Calculated properties

PBEsol ΔSCF on r2SCAN+rVV10 geometries run on silanol-terminated α-quartz SiO2(0001) slab (geminal SiOH: 9.7 nm⁻²), N atom (in C8H26N4Sn; bonded to H, 2 C and Sn) of reacted Sn(NMe2)4 (turned into C8H26N4Sn (with H2 from the slab, on O)), coverage 0.70 per nm² (remark: not checked against measurements; other products may be lower) finished: N 1s BE shift vs. N bonded to 2 C and Sn in Sn(NMe2)4(g) = 2.72 eV
PBEsol ΔSCF on r2SCAN geometries run on beta-Si3N4, C_i, charge +4, atom: N with 1 C at 1.38 Å and 3 Si at 1.91 to 1.95 Å, 1.4 Å from the defect (remark: such values missed their lab check; less sure, as charge may have moved towards the hole) finished: N 1s binding energy shift with respect to the corresponding site in the pristine bulk = 4.60 eV, N 1s core-level binding energy shift relative to the average over N sites in the perfect crystal = 4.31 eV
RPBE ΔSCF on r2SCAN+rVV10 geometries run on clean Ru(0001) surface, N atom (in NH2; bonded to 2 H, and to 2 Ru of the surface) of the adsorbed product of the step NH3 → NH2* + H* (NH3 dissociates at a bond to H), coverage 0.99 per nm² (remark: not checked against measurements; the product may have lower forms) finished: E_B(N 1s) + Φ(adsorbate-free surface) − E_B(N 1s of N bonded to 3 H in gas-phase NH3) = -2.58 eV
PBEsol ΔSCF on r2SCAN+rVV10 geometries run on hydroxyl-covered monoclinic HfO2(-111) with OH densities of 2.3 nm⁻² (terminal) and 2.3 nm⁻² (bridging), N atom (in C3H8HfN; bonded to 2 C and Hf) of the adsorbed product of the step O-H* + (O)2Hf(NEtMe)2* → (O)3Hf(NEtMe)* + HNEtMe (earlier: Hf(NEtMe)4 binds at O-H and loses NEtMe as HNEtMe, then the grafted group loses NEtMe as HNEtMe to another O-H), coverage 0.76 per nm² (remark: not checked against measurements; the product may have lower forms) finished: N 1s BE shift with respect to N attached to 2 C and one Hf in gas-phase tetrakis(ethylmethylamino)hafnium = 0.01 eV
PBEsol ΔSCF on r2SCAN geometries run on Ga1 N1, (Ge_Ga–F_i) defect complex, charge 0, atom: N with 1 Ge at 1.92 Å and 3 Ga at 1.98 Å, 1.9 Å from the defect (remark: such values missed their lab check) finished: N 1s XPS chemical shift relative to the defect-free host = 0.38 eV
r2SCAN ΔSCF on r2SCAN+rVV10 geometries run on (111) face of TiN with a full O adlayer, one-third H-capped, occupying the positions of the missing next N layer, N atom (in C8H27MoN4; bonded to 2 C and Mo) of reacted Mo(NMe2)4 (turned into C8H27MoN4 (with H3 from the slab, on O)), coverage 1.08 per nm² (remark: not checked against measurements; an idealized termination; other products may be lower; the hole is probably overscreened in this small cell; a charge-transfer final state, so the main line may lie higher) finished: core-level N 1s binding-energy shift (relative to N bonded to 2 C and Mo in gaseous Mo(NMe2)4, after adding the adsorbate-free surface's work function) = -0.87 eV, final-state (screening) part of the N 1s shift (relative to N bonded to 2 C and Mo in gaseous Mo(NMe2)4, after adding the adsorbate-free surface's work function) = -2.00 eV
HSE06 ΔSCF on r2SCAN geometries run on Al1 N1, Al_N, charge -2, atom: N with 4 Al at 1.83 to 1.94 Å, 3.3 Å from the defect (remark: such values missed their lab check) finished: N 1s XPS chemical shift relative to the defect-free host = -1.33 eV
r2SCAN ΔSCF on r2SCAN+rVV10 geometries run on Si(100)-(2×1), with one F on each dimer atom, N atom (bonded to 2 C, and to Si of the surface) of intact adsorbed pyridine, coverage 0.85 per nm² (remark: not checked against measurements; at best metastable, as a reacted form is lower; less sure, as electrons probably drifted into a level that the hole pulls down) finished: core-level N 1s binding-energy shift (relative to N bonded to 2 C in gaseous pyridine) = 2.10 eV, final-state (screening) part of the N 1s shift (relative to N bonded to 2 C in gaseous pyridine) = -2.19 eV